r2SCAN meta-GGA predicts that intermetallic Ca3Zn (Pnma) has a DOS(EF) of 0.93 per eV per atom.

HSE06 hybrid DFT gives the barium lead chloride BaPbCl4 (P4/mmm) a calculated bandgap of 4.23 eV.

r2SCAN meta-GGA predicts that intermetallic BaNiIn6 (P4/mmm) has a CIELAB lightness of 83, a CIE 1976 a* coordinate of -3, a CIELAB b* of -1 and a C* of 3.

r²SCAN+rVV10 predicts that Pb2As3O6Cl (Pnma) has a distance between the nearest arsenic and oxygen atoms of 1.74 angstrom, a distance between the nearest lead and oxygen atoms of 2.31 angstrom and a distance between the nearest lead and chlorine atoms of 3.07 angstrom.